Fᵢ diffusion in Pd [Fm3̄m] was studied in RPBE + harmonic transition-state theory on rescaled r²SCAN geometries and vibrations (remark: not checked against measurements; run without spin, though r2SCAN would give the crystal moments; most of the impurity would be trapped at vacancies, so a measured diffusivity would be lower), where its log10 of the diffusion coefficient in m²/s at 100 °C equals -9.0, its log10 of the diffusion coefficient in m²/s at 400 °C equals -7.7, its log10 of the diffusion coefficient in m²/s at 800 °C equals -7.1, its diffusion Ea (local Arrhenius slope, 400 °C) equals 0.22 eV and its log₁₀[D₀/(m² s⁻¹)] at 400 °C equals -6.1.
F migration by the interstitial mechanism in MoC [P-6m2] (on the way F takes a site of C and pushes that atom out, in the fastest direction, along [001]) was studied in RPBE + harmonic transition-state theory on rescaled r²SCAN geometries and vibrations (remark: not checked against measurements; most of the impurity would be trapped at vacancies, so a measured diffusivity would be lower), where its log10 of the diffusion coefficient in m²/s at 100 °C equals -39.1, its log10 of the diffusion coefficient in m²/s at 400 °C equals -24.6, its log10 of the diffusion coefficient in m²/s at 800 °C equals -17.9, its diffusion Ea (local Arrhenius slope, 400 °C) equals 2.41 eV and its log₁₀[D₀/(m² s⁻¹)] at 400 °C equals -6.5.
an added chlorine atom in amorphous Ta₄N₅ (over-barrier hopping only, averaged over simulation cells) was studied in RPBE + harmonic transition-state theory on rescaled r²SCAN geometries and vibrations (remark: not checked against measurements; a most stable site has a host atom moved to another place, and a lower one may have been missed; an unconverged hop may be higher; leaves out a cell with no converged saddle; for H in metallic glasses such barriers are mostly above the measured ones; a learned potential made the glass; may be off by several orders of magnitude), where its log10 of the diffusion coefficient in m²/s at 25 °C equals -69.9, its log10 of the diffusion coefficient in m²/s at 100 °C equals -57.2 and its log10 of the diffusion coefficient in m²/s at 400 °C equals -34.8.
Within RPBE + harmonic transition-state theory on rescaled r²SCAN geometries and vibrations, H migration by the interstitial mechanism in Ta4N5 [I4/m] (no tunneling, in the fastest direction, nearly isotropic) (remark: not checked against measurements) is found to have a log10 of the diffusion coefficient in m²/s at 100 °C of -30.5, a log10 of the diffusion coefficient in m²/s at 400 °C of -19.4, a log10 of the diffusion coefficient in m²/s at 800 °C of -14.2, a diffusion Ea (local Arrhenius slope, 400 °C) of 1.85 eV and a log₁₀[D₀/(m² s⁻¹)] at 400 °C of -5.5.
an added carbon atom in amorphous Ta₄N (over-barrier hopping only, averaged over simulation cells) was studied in RPBE + harmonic transition-state theory on rescaled r²SCAN geometries and vibrations (remark: not checked against measurements; a cell of the glass isn't fully settled; the settled glass's own saddles weren't calculated, which makes the barrier unsure; a most stable site has a host atom moved to another place, and a lower one may have been missed; the glass itself settled at a site, which makes this unsure; for H in metallic glasses such barriers are mostly above the measured ones; a learned potential made the glass; may be off by several orders of magnitude), where its log10 of the diffusion coefficient in m²/s at 25 °C equals -45.4, its log10 of the diffusion coefficient in m²/s at 100 °C equals -37.6 and its log10 of the diffusion coefficient in m²/s at 400 °C equals -23.7.
Within PBEsol + harmonic transition-state theory on rescaled r²SCAN geometries and vibrations, Pᵢ diffusion in WSi₂ [I4/mmm] (phosphorus substitutes for and ejects a lattice silicon atom during migration, within the (001) plane, where diffusion is slowest) (remark: not checked against measurements; most of the impurity would be trapped at vacancies, so a measured diffusivity would be lower; reaching this path from the most stable site may cost more) is found to have a log10 of the diffusion coefficient in m²/s at 100 °C of -24.1, a log10 of the diffusion coefficient in m²/s at 400 °C of -16.4, a log10 of the diffusion coefficient in m²/s at 800 °C of -12.7, a diffusion Ea (local Arrhenius slope, 400 °C) of 1.29 eV and a log₁₀[D₀/(m² s⁻¹)] at 400 °C of -6.7.
Sᵢ diffusion in NbAl₃ [I4/mmm] (along the axis of minimum mobility, little anisotropy) was studied in PBEsol + harmonic transition-state theory on rescaled r²SCAN geometries and vibrations (remark: not checked against measurements; most of the impurity would be trapped at vacancies, so a measured diffusivity would be lower; reaching this path from the most stable site may cost more), where its log10 of the diffusion coefficient in m²/s at 100 °C equals -21.7, its log10 of the diffusion coefficient in m²/s at 400 °C equals -14.4, its log10 of the diffusion coefficient in m²/s at 800 °C equals -11.1, its diffusion Ea (local Arrhenius slope, 400 °C) equals 1.22 eV and its log₁₀[D₀/(m² s⁻¹)] at 400 °C equals -5.3.
Within r²SCAN+rVV10 + harmonic transition-state theory on rescaled r²SCAN geometries and vibrations, Heᵢ diffusion in IrAl [Pm3̄m] (remark: not checked against measurements; the real crystal is probably full of vacancies, unlike this ideal one; most of the impurity would be trapped at vacancies, so a measured diffusivity would be lower) is found to have a log10 of the diffusion coefficient in m²/s at 100 °C of -18.4, a log10 of the diffusion coefficient in m²/s at 400 °C of -12.9, a log10 of the diffusion coefficient in m²/s at 800 °C of -10.3, a diffusion Ea (local Arrhenius slope, 400 °C) of 0.91 eV and a log₁₀[D₀/(m² s⁻¹)] at 400 °C of -6.0.
Within PBEsol + harmonic transition-state theory on rescaled r²SCAN geometries and vibrations, Brᵢ diffusion in TiAl₃ [I4/mmm] (direction of highest diffusivity, parallel to the (001) plane, at equilibrium Br replaces one Al and pushes it off its site) (remark: not checked against measurements; one saddle of the network is mostly a move of host atoms, with an assumed prefactor; most of the impurity would be trapped at vacancies, so a measured diffusivity would be lower) is found to have a log10 of the diffusion coefficient in m²/s at 100 °C of -19.9, a log10 of the diffusion coefficient in m²/s at 400 °C of -14.5, a log10 of the diffusion coefficient in m²/s at 800 °C of -11.9, a diffusion Ea (local Arrhenius slope, 400 °C) of 0.91 eV and a log₁₀[D₀/(m² s⁻¹)] at 400 °C of -7.7.
O migration by the interstitial mechanism in CoSi2 [Fm-3m] was studied in RPBE + harmonic transition-state theory on rescaled r²SCAN geometries and vibrations (remark: not checked against measurements; one saddle of the network is mostly a move of host atoms, with an assumed prefactor; one hop wasn't confirmed by a DFT saddle, so a barrier may be higher), where its log10 of the diffusion coefficient in m²/s at 100 °C equals -20.1, its log10 of the diffusion coefficient in m²/s at 400 °C equals -14.3, its log10 of the diffusion coefficient in m²/s at 800 °C equals -11.6, its diffusion Ea (local Arrhenius slope, 400 °C) equals 0.96 eV and its log₁₀[D₀/(m² s⁻¹)] at 400 °C equals -7.1.
Brᵢ diffusion in Al₃Sc [Pm3̄m] (at the energy minimum Br displaces one Al atom and sits on its lattice site) was studied in r²SCAN + harmonic transition-state theory (remark: not checked against measurements; the small cell strains the saddle, raising its energy; most of the impurity would be trapped at vacancies, so a measured diffusivity would be lower), where its log10 of the diffusion coefficient in m²/s at 100 °C equals -28.0, its log10 of the diffusion coefficient in m²/s at 400 °C equals -18.9, its log10 of the diffusion coefficient in m²/s at 800 °C equals -14.6, its diffusion Ea (local Arrhenius slope, 400 °C) equals 1.51 eV and its log₁₀[D₀/(m² s⁻¹)] at 400 °C equals -7.5.
Within r²SCAN + harmonic transition-state theory, an added oxygen atom in amorphous TiB₂ (over-barrier hopping only, averaged over simulation cells) (remark: not checked against measurements; the glass itself settled at a site, which makes this unsure; the glass itself settled at a saddle, which makes this unsure; a most stable site has a host atom moved to another place, and a lower one may have been missed; an unconverged hop may be higher; a lower path may have been missed; for H in metallic glasses such barriers are mostly above the measured ones; a learned potential made the glass; may be off by several orders of magnitude) is found to have a log10 of the diffusion coefficient in m²/s at 25 °C of -68.5, a log10 of the diffusion coefficient in m²/s at 100 °C of -56.0 and a log10 of the diffusion coefficient in m²/s at 400 °C of -34.0.
Within r²SCAN + harmonic transition-state theory, Pᵢ diffusion in Ta₂N [P3̄1m] (direction of highest diffusivity, parallel to the (001) plane, at equilibrium P replaces one N and pushes it off its site) (remark: not checked against measurements; the lowest interstitial has a host atom off its site, which may take a high barrier to reach; in the undisturbed crystal it would dissolve less, bind to vacancies more strongly and perhaps move faster; one saddle of the network is mostly a move of host atoms, with an assumed prefactor; reaching this path from the most stable site may cost more) is found to have a log10 of the diffusion coefficient in m²/s at 100 °C of -42.1, a log10 of the diffusion coefficient in m²/s at 400 °C of -26.3, a log10 of the diffusion coefficient in m²/s at 800 °C of -19.0, a diffusion Ea (local Arrhenius slope, 400 °C) of 2.62 eV and a log₁₀[D₀/(m² s⁻¹)] at 400 °C of -6.7.